At the r²SCAN level, triclinic Y₁₇Bi₆ScO₃₆(010) surface [No. 1] shows a surface energy γ of 1.0 J/m². According to r²SCAN, rhombohedral Li₆Si(10-11) surface [No. 166] has a surface energy γ of 0.6 J/m². According to r²SCAN, tetragonal Pd₃Zn(112) surface [No. 139] has a surface energy γ of 1.4 J/m². According to r²SCAN, cubic LiRu₃Al₄(211) surface [No. 229] has a surface energy γ of 2.2 J/m². According to r2SCAN+rVV10, the (33-1) surface of MgCd2Te3 [Cc] has a surface energy γ of 0.4 J/m². According to r2SCAN+rVV10, tetragonal Ti₃Ge(110) surface [No. 82] has a surface energy γ of 2.0 J/m². At the r²SCAN level, monoclinic AgMgGaTe₃(112) surface [No. 8] shows a surface energy γ of 0.3 J/m². According to r2SCAN+U+rVV10, tetragonal HgNi₂O₄(110) surface [No. 141] (remark: perhaps lowered by a distortion) has a surface energy γ of 1.1 J/m². At the r²SCAN level, the (22-1) surface of Sc5O2 [C2/c] shows a surface energy γ of 1.2 J/m². At the r²SCAN level, tetragonal LaNiAl₆(001) surface [No. 123] (spin polarization neglected) shows a surface energy γ of 1.2 J/m². According to r²SCAN, tetragonal Mg₂AgIn(110) surface [No. 123] has a surface energy γ of 0.7 J/m². At the r²SCAN level, monoclinic Zr₂Ni₇(130) surface [No. 12] (spin polarization neglected) shows a surface energy γ of 2.4 J/m². According to r²SCAN, tetragonal LaMg₈Al₄(100) surface [No. 139] has a surface energy γ of 0.8 J/m². At the r2SCAN+rVV10 level, cubic Sc₆Ru₇Ga₁₆(331) surface [No. 225] shows a surface energy γ of 1.7 J/m². According to r²SCAN, orthorhombic CaIrO₃(131) surface [No. 63] has a surface energy γ of 1.6 J/m². According to r²SCAN, the (20-21) surface of SmCuCd [P-62m] has a surface energy γ of 1.1 J/m².